Task: estimate the DD-PBE0 on HSE06 geometries result for Li on Al's site in wurtzite AlN (P63mc) (charge +1, spin 3/2, about C3v symmetry, nucleus: Al with 4 N at 1.87 to 1.90 Å, 1.9 Å from the atom with the most spin, mean of 6 alike) (remark: the isotropic part lacks core polarization).
Answer: isotropic ²⁷Al hyperfine coupling a -8.83 MHz and axial ²⁷Al hyperfine coupling b (A∥ = a + 2b) 0.39 MHz